{"compound": "Sc2AlVO6", "space_group": "R3, #146", "method": "r2SCAN+U", "elastic constant (C15) [GPa]": 23.8}
{"compound": "Ta3Sn", "space_group": "P4/mmm, #123", "method": "DFT-r2SCAN", "elastic constant (C11) [GPa]": 248, "elastic constant (C12) [GPa]": 156, "elastic constant (C13) [GPa]": 171, "elastic constant (C33) [GPa]": 209, "elastic constant (C44) [GPa]": 137, "elastic constant (C66) [GPa]": 12.6}
{"compound": "Ba3Cr(BO3)3", "space_group": "R-3, #148", "method": "r2SCAN+U", "elastic constant (C11) [GPa]": 142, "elastic constant (C12) [GPa]": 56.8, "elastic constant (C13) [GPa]": 66.8, "elastic constant (C33) [GPa]": 200, "elastic constant (C44) [GPa]": 49.2, "elastic constant (C14) [GPa]": 1.1}
{"compound": "TaRu6Al5", "space_group": "Cmmm", "method": "DFT-r2SCAN", "elastic constant (C11) [GPa]": 396, "elastic constant (C12) [GPa]": 141, "elastic constant (C13) [GPa]": 158, "elastic constant (C22) [GPa]": 398, "elastic constant (C23) [GPa]": 157, "elastic constant (C33) [GPa]": 385}